r2SCAN+rVV10 run on Pd3GeP16F48 in R3m (remark: the magnetic order is undecided) finished: max. atomic moment = 0.49 μ_B, saturation magnetic polarisation Js = 0.02 T
r2SCAN run on zinc-blende ZnTe, neutral zinc vacancy defect (Vac_{Zn}) finished: ΔM_tot per vacancy = 0.00 μ_B
r2SCAN run on Ni5B3 in I4/mcm, (001) surface, no spin finished: surface energy σ = 2.28 J/m2
r2SCAN run on NaZnGe in P-6m2 finished: average volume per atom = 19.3 Å^3/atom
r2SCAN run on ZrNb3Al2C2 in Cm finished: crystal density = 6.15 g/cc, energy relative to competing phases = 10 meV/atom, atomisation energy per atom = 6.58 eV atom⁻¹, density of states at the Fermi energy = 0.32 per eV per atom
r2SCAN+rVV10 run on copper antimony ditelluride (CuSbTe2) in Pnma, (015) surface finished: surface energy σ = 0.37 J/m2
r2SCAN+rVV10 run on Ag3BiSe4 in C2/m, (021) surface finished: work function φ = 5.12 eV
r2SCAN run on NaCaAsO4 in Pnma finished: heat of formation = -2.30 eV atom⁻¹
r2SCAN+rVV10 run on Cu2MgSiTe3S in Cm, (010) surface finished: surface energy σ = 0.63 J/m2
r2SCAN run on Ti6Ni7Ga16 in Fm-3m finished: average volume per atom = 14.0 Å^3/atom
r2SCAN run on weberite-type La3TaO7, (110) surface finished: surface energy σ = 1.01 J/m2
r2SCAN run on Rb2HgSnTe4 in I-42m, (211) surface finished: surface energy σ = 0.24 J/m2
a hydrogen-like model (on r2SCAN+rVV10's band mass) run on CdGaSbTe in R3m, sodium interstitial (Na_{i}) (remark: a hydrogen-like estimate) finished: donor CTL below the CB minimum = 0.00 eV, distance of the deepest charge transition level from the closer band edge = 0.00 eV
r2SCAN run on Hf2Nb2C3 in R-3m finished: crystal density = 10.40 g/cc, energy relative to competing phases = 8 meV/atom, atomisation energy per atom = 7.80 eV atom⁻¹, density of states at the Fermi energy = 0.24 per eV per atom
HSE06+D3 run on Pb7MgTi12O32 in Cm finished: heat of formation = -2.60 eV atom⁻¹
r2SCAN run on Y3Ga in Pm-3m finished: bulk modulus B = 49 GPa
r2SCAN+U+rVV10 run on Ni2SbAsO6 in P-1 finished: average volume per atom = 10.8 Å^3/atom
r2SCAN run on Sc2BiS in R-3m finished: crystal density = 6.26 g/cc, energy relative to competing phases = 94 meV/atom, atomisation energy per atom = 4.72 eV atom⁻¹, density of states at the Fermi energy = 0.52 per eV per atom
r2SCAN run on lithium chromium titanium oxide (LiCrTiO4) in P4322 finished: mean specific surface energy of the Wulff polyhedron = 1.28 J/m2, surface area fraction of the dominant form on the equilibrium crystal shape = 48 %, equilibrium crystal shape (ECS) flatness = 1.02, elongation of the Wulff shape = 1, E_f of a 5 nm nanoparticle = -2.716 eV atom⁻¹
r2SCAN run on Rh6CuGa5 in Cmmm finished: shear modulus G = 89 GPa, tensile modulus = 234 GPa
r2SCAN+rVV10 run on Na15Ba12HfAs16 in P1 finished: crystal density = 4.53 g/cc, energy relative to competing phases = 24 meV/atom, atomisation energy per atom = 3.25 eV atom⁻¹, density of states at the Fermi energy = 0.07 per eV per atom
r2SCAN, against HSE06's band edges run on MgZn7O8 in P3m1, Ag on Zn's site finished: acceptor ionization energy = 1.57 eV, distance of the deepest charge transition level from the closer band edge = 1.25 eV
HSEsol run on Pb7CdAl16Te32 in I422 finished: magnetization M = 0.00 Bohr magnetons per atom
r2SCAN+rVV10 run on Cs4Mg3Cl10 in Cmce finished: magnetization M = 0.00 Bohr magnetons per atom